Simulation summary

formula  space group  case  method  remark  result
K3AlF6 (tripotassium hexafluoroaluminate)  Fm-3m  -  r2SCAN+rVV10  -  modulus of rigidity 17 GPa; Young's modulus (Y) 45 GPa
TiZr2C2  C2/m  (10-1) face  r2SCAN  -  electron work function 3.4 eV
Ti2Zr3Si3  P6_3/mcm  (10-10) face  r2SCAN  -  E_surf 2.2 J/m²
SbAsSe3  Pnma  -  r2SCAN+rVV10  -  modulus of rigidity 17 GPa; Young's modulus (Y) 43 GPa
cubic zirconium(III) nitride  -  (100) face  r2SCAN  -  E_surf 1.6 J/m²
Ca2NF (calcium nitride fluoride)  R-3m  (0001) face  r2SCAN  may be polar  E_surf 1.2 J/m²
GaNi3Ta2  P6_3/mmc  (21-30) face  r2SCAN  -  E_surf 2.6 J/m²
W2N3 (ditungsten trinitride)  Cm  -  r2SCAN  -  modulus of rigidity 197 GPa; Young's modulus (Y) 481 GPa